First-principles data

Compound, Symmetry, System, Theory, Remark, m_e* [m₀]
SnPt2O6, C2/m, "sheet, 2 layers", PBEsol, doubtful, 1.16